Calculated properties

We ran GW (G0W0@r2SCAN) on HgZn5S3Se3 in P3m1 and found that its calculated energy gap is 1.89 eV. We ran HSE06 on Ba$_3$CaH$_4$N$_4$ in I4mm and found that its calculated energy gap is 2.54 eV.